r²SCAN run on amorphous In-Zn oxide (In:Zn = 2:1), In atom (bonded to 5 O; 3.14 Å from the defect) at an O vacancy (charge +2; the missing O was bonded to 2 In and 1 Zn; nearest metals In at 2.4 Å, Zn at 2.6 Å, In at 2.8 Å, In at 3.0 Å and In at 3.1 Å) (remark: not checked against measurements; a learned potential made the glass; without the cell's charged background, about 0.2 eV higher per unit of positive charge; with the core hole its sign may differ) finished: initial-state In 1s binding-energy shift (relative to its element's mean in the defect-free film) = 0.13 eV, initial-state In 1s binding-energy shift (relative to the same atom without the defect) = 0.12 eV
r²SCAN run on a-In–Ga–Zn–O with cation ratio In:Ga:Zn = 2:3:1, O atom (bonded to 1 In and 2 Ga at 1.82 to 2.25 Å), quenched sample no. 3, free of defects (remark: such values missed their lab check; a learned potential made the glass) finished: quadrupole coupling C_Q of ¹⁷O = 5.51 MHz, field-gradient asymmetry η = 0.51
HSE06 on r2SCAN geometries run on a-In–Ga–Zn–O with cation ratio In:Ga:Zn = 3:2:1, In atom (bonded to 5 O at 2.09 to 2.21 Å), quenched sample no. 8, free of defects (remark: such values missed their lab check, which had only other elements; a learned potential made the glass) finished: quadrupole coupling C_Q of ¹¹⁵In = -134 MHz
RPBE run on cluster of 6 Mg atoms on adsorbate-free tetragonal W2N(001) isostructural with β-Mo2N, prior to any reaction with the substrate (remark: the same calculation in r2SCAN+rVV10 missed its lab check; a larger cell may hold a lower, longer shape; the surface is metastable, as it has a lower form) finished: energy of the heaped or upright form less the flat-lying form = 0.93 eV
optB88-vdW on rev-vdW-DF2 geometries run on clean (1-102) facet of α-phase Al2O3, ordered monolayer of the thiol C10H5F17S (R-SH → RS* + H*, R = 1H,1H,2H,2H-perfluorodecyl, H* on a surface anion), Γ = 2.74 molecules nm⁻², 2/cell (remark: this kind of calculation missed its lab check; such changes were mostly too negative) finished: change in work function on coating (the step in the vacuum level, with no band bending) = 0.54 eV
LDA run on bilayer of GaSe-type Ga2SSe (S-Ga-Ga-Se from the bottom) on GaSe in AbbA CbbC stacking, stacking written from the bottom layer up, anion sites capitalized, lattice mismatch fully accommodated by strain (remark: not checked against measurements) finished: valence band maximum relative to the vacuum above = -5.544 eV, conduction band minimum relative to the vacuum above = -3.975 eV
HSE run on monoclinic ZrO2 (space group P21/c), Ni on Zr's site, charge -2, spin 1, about C1 symmetry finished: net spin on all the Ni atoms = 1.77 electrons, net spin on all the O atoms = 0.22 electrons, net spin on all the Zr atoms = 0.02 electrons
HSE run on Si dangling bond (backed by three O) near the interface of SiO2 on Si(001) under 1.5% biaxial compression, 3.6 Å into the amorphous SiO2 from interface 2, total charge 0, reaction: Si• + H2 → Si-H + H (remark: one path at one site in one model; an end point may not be fully relaxed; this method missed its lab check) finished: energy of the initial state relative to the neutral dangling bond alone and H2 in the gas = 0.02 eV, energy of the transition state relative to the neutral dangling bond alone and H2 in the gas = 0.48 eV, energy of the final state relative to the neutral dangling bond alone and H2 in the gas = 0.32 eV, reaction energy from separated reactants to separated products = 0.29 eV